Calculated properties

DFT-r2SCAN gives the (010) surface of Fe5Co in Cmmm (ending in 2 Fe over FeCo) an outer atoms move out from slab middle (Fe) of -0.02 Å.
r2SCAN+rVV10 predicts that the (0 0 1) surface plane of In5Ba2P5 in Pnma, No. 62 (terminated by InP over In and P, from the bulk band edges) has an ionization potential of 4.29 eV.
r2SCAN+U gives the (0 1 -1) surface plane of SrCaNiP2O8 in P-1, No. 2 (terminated by 2 O over O) a surface energy of 0.49 J/m2.
DFT-r2SCAN predicts that the (0 0 1) surface plane of InPd2Sr2 in C2/c, No. 15 (terminated by In over Sr) has a work function of 3.32 eV.
r2SCAN+rVV10 gives LaI2Br in Cmcm, No. 63 an exfoliation energy of 13.1 meV/Å², an exfoliation energy of 71 meV/atom, a layer ionisation energy of 6.55 eV and a layer electron affinity of 3.67 eV.
DFT-r2SCAN gives the (1 0 0) surface plane of IrSc2O6 in P42/mnm, No. 136 (terminated by O over 2 O, from the bulk band edges) an ionization potential of 7.16 eV.
DFT-r2SCAN gives the (1 1 1) surface plane of Rh5Ca2B4 in Fmmm, No. 69 (terminated by half a plane of Rh over Ca) a tensile surface stress averaged over directions of 1.2 N/m.
r2SCAN with HSE06 band edges predicts that double perovskite SmSr2SbO6 has a p type limit above valence band of 1.23 eV and a n type limit below conduction band of 1.78 eV.
DFT-HSE06 predicts that the (1 1 0) surface plane of weberite-type TaY3O7 in C2221, No. 20 (terminated by O over 2 O, from the bulk band edges) has an electron affinity of 1.86 eV.
DFT-r2SCAN gives the (0001) surface plane of Zr3InN2 in P63/mmc, No. 194 (terminated by In over Zr) a work function of 4.04 eV.
DFT-r2SCAN gives a substitutionally disordered alloy of Ti2In0.25Al0.75N in P63/mmc, No. 194 a volume of 13.4 Å³/atom.
r2SCAN+rVV10 with HSE06 band edges gives a Ta interstitial defect in galena (PbS) in Fm-3m, No. 225 (remark: further charges may be stable) a transition level above valence band (+5/+4) of 0.78 eV, a transition level below conduction band (+5/+4) of 0.03 eV, a transition level above valence band (+4/+3) of 0.79 eV, a transition level below conduction band (+4/+3) of 0.02 eV, a transition level above valence band (+3/+2) of 0.80 eV and a transition level below conduction band (+3/+2) of 0.01 eV.
r2SCAN+rVV10 with HSE06 band edges predicts that Ge substituting for P in Sr3P4 in Fdd2, No. 43 (16b (0.08, 0.5, 1.0)) has an emission width at 300 K (hole capture at charge -1) of 0.28 eV.
DFT-HSE06 predicts that a H interstitial defect next to Te substituting for As in CuAu-type GaInAs2 (ordered alloy) (remark: the host may rearrange around Te_As–H_i(0)) has a binding energy (positive if they attract) (Te_As(+1) + H_i(+1) + 2 e⁻ → Te_As–H_i(0)) of 0.29 eV.
DFT-r2SCAN gives a substitutionally disordered alloy of InVxP1−xO4 (x = 0.75) in Cmcm, No. 63 a mean nearest neighbour distances (V–O) of 1.71 Å and a mean nearest neighbour distances (P–O) of 1.55 Å.
r2SCAN on a learned potential's paths predicts that Cu diffusing interstitially in Cu2TmGe2 in I4/mmm, No. 139 (path: the easiest that leads in all three directions) has a migration barrier in all three directions of 0.54 eV.
DFT-r2SCAN gives the (001) surface of CsLaP4O12 in P21 (ending in O (out of PO) over P (out of PO) and O) a surface energy of 0.27 J/m2.
DFT-HSE06 gives the N self-interstitial in Ba3NF3 in P21/m, No. 11 (remark: further charges may be stable) a transition level above valence band (0/-1) of 1.82 eV and a transition level below conduction band (0/-1) of 0.45 eV.
r2SCAN+rVV10 gives the (11-1) surface of Tl2CS3 in C2/c (ending in S over TlS) a surface energy of 0.25 J/m2.
r2SCAN+rVV10 predicts that TlBrF2 in C2/m has an exfoliation energy of 10.8 meV/Å², an exfoliation energy of 44 meV/atom and a layer ionisation energy of 8.52 eV.
DFT-r2SCAN predicts that a neutral O vacancy defect in VGaO4 in C2/m, No. 12 (4i site at (0.14, 0, 1.0), O-rich conditions) has a formation energy of 3.21 eV.
r2SCAN+rVV10 gives a neutral O vacancy defect in inverse perovskite Sr3GeO in Pnma, No. 62 (O-rich chemical potentials) a formation energy of 7.09 eV.
DFT-r2SCAN gives the (0001) surface plane of Ni9Mg2Y in R-3m, No. 166 (terminated by half a plane of Ni over Mg) a surface energy of 1.89 J/m2.
DFT-r2SCAN predicts that a substitutionally disordered alloy of NixZn1−xPt (x = 0.5) in P4/mmm, No. 123 has a volume of 13.7 Å³/atom.
r2SCAN with HSE06 band edges gives Co on Li's site in LiVO2(TeO3) in P212121 (in the growth that favours it most) (remark: further charges may be stable) a formation energy with Fermi level at valence band top (charge +4) of -5.31 eV, a formation energy with Fermi level at valence band top (charge +3) of -4.06 eV, a formation energy with Fermi level at valence band top (charge +2) of -3.21 eV, a formation energy with Fermi level at valence band top (charge +1) of -2.19 eV and a formation energy with Fermi level at valence band top (charge 0) of 0.54 eV.
DFT-r2SCAN gives the (1 1 0) surface plane of AlIr5Mg2B2 in P4/mbm, No. 127 (terminated by half a plane of Al over MgIr2) a work function of 4.35 eV.
DFT-HSE06 predicts that the (0 1 1) surface plane of Y5La11O24 in C2, No. 5 (terminated by 3 O over 3 O and 6 O, from the bulk band edges) has an ionization potential of 5.99 eV.
DFT-r2SCAN predicts that the (1 1 0) surface plane of pyrite-type SiP2 in Pa-3, No. 205 (terminated by P over Si (out of Si2P2) and P) has a work function of 5.23 eV.
DFT-HSE06 predicts that the (1 1 2) surface plane of scheelite-type VYO4 in I41/a, No. 88 (terminated by O over O, from the bulk band edges) has an electron affinity of 3.95 eV.
DFT-HSE06 gives Be diffusing interstitially in tetragonal TiSrO3 (+2 charge state) (remark: this method missed its lab check) a migration barrier (in all three dimensions) of 1.31 eV.
r2SCAN+rVV10 predicts that GdAtBr2 in C2/m, No. 12 has a layer thickness between outermost nuclei of 3.72 Å, a layer spacing in the crystal of 6.67 Å and a shortest contact between layers of 3.93 Å.
DFT-r2SCAN gives the (01-12) surface plane of SrGa3B4O12 in R32, No. 155 (terminated by half a plane of O over GaB, half a plane of O and O) a tensile surface stress averaged over directions of 1.8 N/m.